Calculated properties

Compound & System & Theory & Remark & Result \\
\hline
InGaZnO4 in the amorphous state & O atom (neighbours Ga at 1.90 Å (which has 4 O), Zn at 2.14 Å (4 O), In at 2.18 Å (4 O), Zn at 2.22 Å (4 O); 2.51 Å from the defect) at an O vacancy (charge +2; the missing O was bonded to 1 Ga and 3 Zn; nearest metals Zn at 2.1 Å, Zn at 2.1 Å, Ga at 2.1 Å, Zn at 2.3 Å and Ga at 3.1 Å) & LAK with a full core hole on r²SCAN geometries & such values missed their lab check; a learned potential made the glass & shift in the O K-edge absorption threshold with respect to the same atom without the defect 0.13 eV; O K-edge XAS centroid shift vs. the same atom in the defect-free structure -0.42 eV \\
bare α-Al2O3(0001) & ordered monolayer of the alcohol C8H18O (R-OH → RO* + H*, R = octyl, H* on a surface anion), 3.41 molecules per nm², 2 per cell & r²SCAN+rVV10 on rev-vdW-DF2 geometries & not checked against measurements; protons moved, so the layer isn't quite the equation's product; a surface atom has sunk, which raises the work function, and another form may be as low & ΔE_rxn per molecule (vs uncoated surface + gas, negative if favourable) -2.41 eV \\